DFT results

CuAlCl2Br2 [Cm, monoclinic] (uniaxial strain ∥ [010]: +1%) was studied in PET-OMat-S+D3(BJ) (machine-learned potential), where its volume equals 23 Å³ per atom.
Nb3W4Mo [Cmm2, orthorhombic] was studied in PET-OMat-S (machine-learned potential), where its formation energy equals 0.0 eV per atom.